Crystal; Space group; System; Functional; Electron affinity [eV]
KC6HO4Cl2·2H2O (100) surface; #14; terminated by half a plane of H, with O beneath, from the bulk band edges; r²SCAN+rVV10; 4.41
Cu2ZnSnSe2S2 (100) surface; #42; Cu2S2-terminated, with ZnSnSe2 beneath, from the bulk band edges; HSE; 5.19
HgCd2Te2Se (100) surface; #36; Cd-terminated, with Te beneath, from the bulk band edges; HSE; 4.64
Ge3Si13; P1; (1-23) surface, ending in GeSi7 over Ge2Si6, from the bulk band edges; HSE; 4.24
Ag3PS4; Pmn21; (100) surface, ending in AgS over AgPS2, from the bulk band edges; r²SCAN; 4.08
BiAuCl6 (101) surface; #2; Cl-terminated, with Cl and 4 Cl beneath, from the bulk band edges; HSE; 5.95
thortveitite-type Mg2As2O7 (111) surface; #12; O-terminated, with O and Mg beneath, from the bulk band edges; HSE; 3.15
olivine FePO4; Pnma; (110) surface, ending in half a plane of O over Fe, half a plane of O and P, from the bulk band edges; HSE; 5.51
V2O3 (110) surface; #45; O-terminated, with VO beneath, from the bulk band edges; r²SCAN+U; 3.38
Ti3Sn7O20 (110) surface; #65; terminated by 5 O, with TiSn4 beneath, from the bulk band edges; HSE; 5.34
MgB7 (110) surface; #74; terminated by half a plane of Mg, with 2 B beneath, from the bulk band edges; r²SCAN; 3.50
SrLaAgTe3; Cmcm; (001) surface, ending in half a plane of SrAgTe over Te, from the bulk band edges; r²SCAN+rVV10; 3.82
As2Te3O11 (010) surface; #2; O-terminated, with Te, half a plane of O and As beneath, from the bulk band edges; HSE; 2.58
Ba12FeSi3S20 (100) surface; #6; S-terminated, with 2 Ba beneath, from the bulk band edges; r²SCAN+rVV10; 4.38
Ba3TeS2; P-3m1; (10-10) surface, ending in Ba (out of BaS) over S (out of BaS) and BaTe, from the bulk band edges; r²SCAN+rVV10; 0.66
luzonite-type In3GaAs4; P-43m; (210) surface, ending in As over 2 In, from the bulk band edges; r²SCAN+rVV10; 4.57